Simulation summary

Crystal; Case; Method; Remark; Result
amorphous In-Ga-Zn-O (In:Ga:Zn = 1:3:2); "Zn atom (bonded to 5 O; to 6 O without the defect; 2.04 Å from the defect) at an O vacancy (charge 0; the missing O was bonded to 1 Ga and 3 Zn; nearest metals Zn at 1.4 Å, Ga at 1.6 Å, Zn at 2.0 Å, Zn at 2.0 Å and Ga at 3.1 Å)"; LAK on r2SCAN geometries; "such values missed their lab check; a learned potential made the glass; the sign means little, as η is near 1"; ⁶⁷Zn NMR quadrupolar coupling parameter C_Q 12.8 MHz
amorphous In-Ga-Zn oxide (In:Ga:Zn = 1:1:4); "Zn atom (bonded to 5 O; 2.99 Å from the defect) at interstitial H (charge -1; as a hydroxyl; nearest metals Zn at 2.5 Å, In at 2.5 Å, Zn at 2.6 Å, Zn at 2.6 Å and In at 2.7 Å)"; HSE06 on r2SCAN geometries; "such values missed their lab check; a learned potential made the glass; it may ionize in a larger cell; metals trap two of the electrons, and in HSE06 such forms are almost never as stable as charge +1; includes a lasting rearrangement of the glass; the sign means little, as η is near 1"; ⁶⁷Zn NMR quadrupolar coupling parameter C_Q 21.1 MHz
low-density a-InGaZnO4 model with ρ = 5.53 g·cm⁻³; "Zn atom (with a share of the trapped electrons; neighbours O at 2.03, 2.05 and 2.09 Å; nearest metal In at 2.57 Å; 2.01 Å from the defect) at an O vacancy holding one H (charge -1; as H on metal; the missing O was bonded to 3 In and 1 Zn; nearest metals In at 1.7 Å, Zn at 2.0 Å, In at 2.5 Å, In at 2.7 Å and In at 2.8 Å)"; HSE06 on r2SCAN geometries; "such values missed their lab check; a learned potential made the glass; it may ionize in a larger cell; metals trap two of the electrons, and in HSE06 such forms are almost never as stable as charge +1"; "⁶⁷Zn NMR quadrupolar coupling parameter C_Q 18.3 MHz; asymmetry parameter η of the electric field gradient tensor 0.58"
amorphous In-Zn-O with In:Zn = 1:1; Zn atom (bonded to 4 O at 1.93 to 2.01 Å) (the higher in coupling of 2 such), defect-free, quenched sample 2; HSE06 on r2SCAN geometries; "such values missed their lab check; a learned potential made the glass"; ⁶⁷Zn NMR quadrupolar coupling parameter C_Q 19.7 MHz
amorphous In-Ga-Zn-O (In:Ga:Zn = 1:3:6); "Zn atom (bonded to 4 O; 3.78 Å from the defect) at an O vacancy holding two H (charge 0; as two H on metals; the missing O was bonded to 1 Ga and 3 Zn; nearest metals Ga at 1.9 Å, Zn at 2.0 Å, Zn at 2.0 Å, Zn at 2.3 Å and Ga at 3.4 Å)"; LAK on r2SCAN geometries; "such values missed their lab check; a learned potential made the glass; the sign means little, as η is near 1"; ⁶⁷Zn NMR quadrupolar coupling parameter C_Q 8.7 MHz
amorphous Ga-Zn oxide (Ga:Zn = 1:5); "Zn atom (bonded to 4 O; 3.09 Å from the defect) at interstitial H (charge +1; as a hydroxyl; nearest metals Ga at 2.3 Å, Zn at 2.6 Å, Ga at 2.7 Å, Zn at 2.9 Å and Zn at 3.1 Å)"; LAK on r2SCAN geometries; "such values missed their lab check; a learned potential made the glass"; ⁶⁷Zn NMR quadrupolar coupling parameter C_Q -22.9 MHz
amorphous In-Ga-Zn oxide (In:Ga:Zn = 4:2:3); Zn atom (bonded to 4 O at 1.93 to 2.01 Å), defect-free, quenched sample 2; r2SCAN with semicore states; "such values missed their lab check; a learned potential made the glass"; ⁶⁷Zn NMR quadrupolar coupling parameter C_Q -18.2 MHz
amorphous Ga-Zn-O with Ga:Zn = 1:2; Zn atom (bonded to 4 O at 1.88 to 2.04 Å), defect-free, quenched sample 1; r2SCAN with semicore states; "such values missed their lab check; a learned potential made the glass"; ⁶⁷Zn NMR quadrupolar coupling parameter C_Q -23.6 MHz
amorphous Ga-Zn-O with Ga:Zn = 1:1; Zn atom (bonded to 4 O at 1.91 to 2.02 Å), defect-free, quenched sample 2; HSE06 on r2SCAN geometries; "such values missed their lab check; a learned potential made the glass"; ⁶⁷Zn NMR quadrupolar coupling parameter C_Q 21.1 MHz
amorphous In-Ga-Zn oxide (In:Ga:Zn = 1:1:2); "Zn atom (bonded to 4 O; 2.82 Å from the defect) at interstitial H (charge -1; as a hydroxyl; nearest metals In at 2.5 Å, In at 2.6 Å, In at 2.8 Å, Zn at 2.8 Å and Ga at 3.0 Å)"; HSE06 on r2SCAN geometries; "such values missed their lab check; a learned potential made the glass; metals trap two of the electrons, and in HSE06 such forms are almost never as stable as charge +1; includes a lasting rearrangement of the glass; the sign means little, as η is near 1"; ⁶⁷Zn NMR quadrupolar coupling parameter C_Q 15.1 MHz
amorphous In-Ga-Zn-O (In:Ga:Zn = 2:1:2); "Zn atom (bonded to 4 O; 2.73 Å from the defect) at an O vacancy (charge +2; the missing O was bonded to 1 Ga and 3 Zn; nearest metals Ga at 1.8 Å, Zn at 2.0 Å, Zn at 2.2 Å, Zn at 2.7 Å and In at 3.6 Å)"; LAK on r2SCAN geometries; "such values missed their lab check; a learned potential made the glass"; ⁶⁷Zn NMR quadrupolar coupling parameter C_Q -21.2 MHz
amorphous In-Zn-O with In:Zn = 1:2; Zn atom (bonded to 4 O at 1.85 to 2.05 Å), defect-free, quenched sample 2; LAK on r2SCAN geometries; "such values missed their lab check; a learned potential made the glass"; ⁶⁷Zn NMR quadrupolar coupling parameter C_Q -29.3 MHz
amorphous In-Zn-O with In:Zn = 1:5; "Zn atom (bonded to 4 O; 2.39 Å from the defect) at interstitial H (charge -1; as a hydroxyl; nearest metals Zn at 2.4 Å, Zn at 2.5 Å, In at 2.6 Å, Zn at 2.7 Å and In at 2.9 Å)"; HSE06 on r2SCAN geometries; "such values missed their lab check; a learned potential made the glass; it may ionize in a larger cell; metals trap two of the electrons, and in HSE06 such forms are almost never as stable as charge +1"; ⁶⁷Zn NMR quadrupolar coupling parameter C_Q 15.7 MHz